DFT results

r²SCAN run on Pt6Cu5Sn (Cmmm, No. 65) finished: mean Bader charge (Pt) = -0.51 e, mean Bader charge (Cu) = 0.38 e, mean Bader charge (Sn) = 1.16 e
r²SCAN+rVV10 run on La4SbP2Se (P2/m, No. 10) finished: nearest neighbours (La–P) = 3.00 Å, nearest neighbours (La–Se) = 3.15 Å, nearest neighbours (La–Sb) = 3.18 Å
r²SCAN run on TmPtSn (P-62m, No. 189) finished: electrons per atom (filled shells, Sn 5p) = 2.9, band centre from the Fermi level (filled shells, Sn 5p) = -3.39 eV
r²SCAN run on Zn13Ga3 (Amm2, No. 38) finished: wavelength (dip in reflectance) = 600 nm, reflectance (dip in reflectance) = 54 %
r²SCAN run on Fe2Ni3Pd2 (C2/m, No. 12) finished: mean Bader charge (Fe) = 0.55 e, mean Bader charge (Ni) = 0.00 e, mean Bader charge (Pd) = -0.55 e
r²SCAN run on YSc5Zn6 (Immm, No. 71) finished: interband ε2 (0.5 eV) = 16, interband ε2 (0.75 eV) = 5.0, interband ε2 (1 eV) = 6.1, interband ε2 (1.25 eV) = 19, interband ε2 (1.5 eV) = 21, interband ε2 (2 eV) = 17
r²SCAN+rVV10 run on Sr4Te3Se (P2/c, No. 13) finished: mean Bader basin volume (Sr) = 20.4 Å³, mean Bader basin volume (Te) = 52.2 Å³, mean Bader basin volume (Se) = 44.6 Å³
r²SCAN run on ZrNbO4F (P2221, No. 17) finished: mean electron mass = 1.80 m_e